DFT results

According to r2SCAN+rVV10, triclinic Ca2SnS4 (space group P-1, no. 2) has an elastic shear modulus of 25 GPa and a Young's modulus of 65 GPa.
At the DFT-PBEsol level, Zr12MnAu3 (space group Fm-3) shows a heat of formation of -0.27 eV/atom.
According to LAK, monoclinic K2Na3SiP3 (space group P2_1/c, no. 14) has a mass density of 2.14 g/cm^3 and an energy relative to competing phases of 42 meV/atom.
According to r2SCAN+U, Y2Mn2O5 (space group P-3m1) has a computed energy band gap of 1.97 eV.
According to DFT (r2SCAN), the (211) facet of cubic BaSrRuNbO6 (space group F-43m, no. 216) has a γ_surf of 1.47 J m-2.
According to r2SCAN+rVV10, monoclinic ScVWO7 (space group P2_1/c, no. 14) has a heat of formation of -2.81 eV/atom.
According to DFT (r2SCAN), the (011) facet of triclinic Li2Ca2NdYF12 (space group P1, no. 1) has a γ_surf of 0.76 J m-2.
At the DFT (r2SCAN) level, orthorhombic CdBe2O3 (space group Cmc2_1, no. 36) shows a computed smallest valence-to-conduction band separation at the same k-point of 3.06 eV.
At the r2SCAN+rVV10 level, WNi3P5 (space group P21/m) shows a computed energy band gap of 0.00 eV.
According to DFT (r2SCAN), cubic HfFeRh2 (space group Fm-3m, no. 225) (remark: the magnetic order is undecided) has a magnetic moment of 0.99 μB per atom.
At the optB86b-vdW level, hexagonal TiCd2 (space group P6/mmm, no. 191) shows a computed energy band gap of 0.00 eV.
At the DFT (r2SCAN) level, MnRuCu3As (space group P4/nmm) shows a volume of 13.0 A^3/atom.
According to DFT (r2SCAN), tetragonal Y3In2 (space group P4/mbm, no. 127) has an elastic shear modulus of 38 GPa and a Young's modulus of 95 GPa.
At the hybrid DFT (HSE06) level, trigonal CsCuGaAt5 (space group P3, no. 143) shows a computed smallest valence-to-conduction band separation at the same k-point of 1.85 eV.
According to r2SCAN+U+rVV10, triclinic NiW2O7 (space group P-1, no. 2) has a mass density of 7.97 g/cm^3 and an energy relative to competing phases of 16 meV/atom.
According to DFT (r2SCAN), orthorhombic MgReN3 (space group Ama2, no. 40) has a heat of formation of -0.32 eV/atom.
At the r2SCAN+rVV10 level, monoclinic Zn2S3 (space group P2_1, no. 4) shows a volume of 21.4 A^3/atom.
At the DFT (r2SCAN) level, the (120) facet of β-NaFeO2-type lithium gallium sulfide shows a γ_surf of 0.57 J m-2.
According to r2SCAN+rVV10, monoclinic FeBSe3 (space group C2/m, no. 12) has a volume of 18.4 A^3/atom.
According to DFT (r2SCAN), tetragonal Co3In (space group P4/nmm, no. 129) has a heat of formation of 0.08 eV/atom.
At the DFT (r2SCAN) level, Be2ZrTiO6 (space group R-3) shows a heat of formation of -3.17 eV/atom.
According to r2SCAN+rVV10, triclinic PtWCl6 (space group P-1, no. 2) has a heat of formation of -0.92 eV/atom.
At the DFT (r2SCAN) level, AgZrNSe (space group Pmmn) shows a magnetic moment of 0.00 μB per atom.
At the r2SCAN+U level, tetragonal Na3Fe5O12 (space group I4_1/acd, no. 142) shows a magnetic moment of 0.15 μB per atom.
At the DFT (r2SCAN) level, tetragonal Co4Rh7Zn2Ga6Ge (space group P4/mmm, no. 123) shows a computed energy band gap of 0.00 eV.
At the DFT (r2SCAN) level, the (110) facet of tetragonal Fe3Co2Be (space group P4/mmm, no. 123) shows a γ_surf of 2.54 J m-2.
At the r2SCAN+rVV10 level, monoclinic Co2ZrSe3 (space group C2/m, no. 12) (remark: the magnetic order is undecided) shows a maximum atomic magnetic moment μ_max of 2.04 μB, a Js of 0.25 T and an absolute spin polarisation at the Fermi level of 16 %.
At the DFT (r2SCAN) level, cubic perovskite SrTcO3 shows an incompressibility of 191 GPa.
According to r2SCAN+rVV10, orthorhombic VBi3 (space group Pnma, no. 62) has a volume of 29.4 A^3/atom.
Experimentally, AlP (F-43m) has a density of 2.4 g/cm³ (cubic, 300 K). At the LAK level, zinc-blende aluminium phosphide (space group F-43m, no. 216) shows a mass density of 2.31 g/cm^3 and an energy relative to competing phases of -667 meV/atom.
At the DFT (r2SCAN) level, orthorhombic VCr3Ru4Pt3Be3 (space group Pmm2, no. 25) shows a heat of formation of -0.30 eV/atom.
At the r2SCAN+rVV10 level, cubic Ba3PbPo3Te (space group Pm-3m, no. 221) shows a heat of formation of -1.51 eV/atom.